DFT results

formula & case & theory & remark & nuclear quadrupole coupling constant C_Q of ¹⁷O [MHz] \\
\hline
a-InGaZnO$_{4}$ model prepared by cooling at 270 K/ps & O atom (bonded to 1 In and 3 Zn; 3.99 Å from the defect) at an O vacancy holding two H (charge +2; as one H on metal and a hydroxyl; the missing O was bonded to 3 Zn; nearest metals Zn at 1.8 Å, Zn at 2.2 Å, Zn at 2.5 Å, Zn at 3.2 Å and In at 3.7 Å) & LAK on r2SCAN geometries & such values missed their lab check; a learned potential made the glass & -0.94 \\